First-principles data

Au$_2$AgInSb [No. 156], (11$\bar{2}$0) slab, 4.3 Å slab by DFT (PBEsol) => D(E) averaged from about 0.2 eV below to about 0.2 eV above E$_F$ 0.189 states/eV per atom
Ga$_2$BiSbO$_8$ [No. 65] by HSE06 hybrid DFT (remark: doubtful) => theoretical largest spacing between adjacent energy levels near the Fermi level 1.645 eV
Zn2SiF8 [C2/m], (010) surface, 9.7 Å film by DFT (PBEsol) => conduction band minimum below the vacuum level 4.79 eV
Pb$_3$CdSn$_3$Te$_7$ [No. 1], neutral tellurium antisite on the lead site (site 2 of 3), supercell size: 28 atoms, reference: pure elements by DFT (PBEsol) => formation energy 1.37 eV
MgTi4InN2 [P-6m2] by SevenNet-0 (machine-learned potential) => G$_H$ 45.60 GPa, E$_{Hill}$ 119.2 GPa, elastic stiffness coefficient c$_{11}$ 169.8 GPa, elastic stiffness coefficient c$_{12}$ 75.92 GPa, elastic stiffness coefficient c$_{13}$ 64.25 GPa, elastic stiffness coefficient c$_{33}$ 180.1 GPa
Sc$_3$Ag$_3$Te$_4$Se$_2$ [No. 12] by r2SCAN meta-GGA => cell volume per atom 25.0 A^3/atom
KIrS$_2$ [No. 166] by r2SCAN+D3(BJ) => theoretical band gap E$_g$ 1.53 eV
AuAg2SiSe4 [I-42m], Sb substituting for Si, 1 in 4 by r2SCAN+SOC => D(E) averaged from about 0.4 eV below to about 0.4 eV above E$_F$ 0.451 states/eV per atom
AgHg$_2$AlTe$_4$ [No. 121], indium replacing mercury, x_In = 25% by r2SCAN meta-GGA => unit cell dimension a 6.523 Å, c-axis lattice parameter 12.70 Å, average distance from the impurity site to the 4 nearest atoms 2.899 Å, change in average atomic volume 2.231 %
Ti$_5$Ru$_6$Sb [No. 71], (001) slab, 6.5 Å slab by r2SCAN meta-GGA => D(E) averaged from about 0.2 eV below to about 0.2 eV above E$_F$ 0.702 states/eV per atom
H$_2$VSeO$_5$ [No. 2], sulfur replacing oxygen (next to 1 Se and 2 V), 1 of 20 replaced by HSE06+D3(BJ) => theoretical HOMO-LUMO energy gap ΔE$_{HL}$ 3.287 eV, total spin moment per cell 4 μ_B, largest local magnetic moment (spin contribution) 0.823 μ_B
Mg2MnAu9 [P4/mmm] by HSE06 hybrid DFT => spin polarization near the Fermi level -7.94 %, largest local magnetic moment (spin contribution) 4.624 μ_B